formula	case	functional	remark	formation energy with E_F at the electrode Fermi level, relative to N2 molecules [eV]
an N vacancy in a stack of monoclinic HfO2(010) between TiN(001) electrodes	in the electrode's outer plane at interface 1, at a site bonded to 5 Ti, 9.4×10¹³ per cm²	PBEsol	one site in one model; not checked against measurements	2.88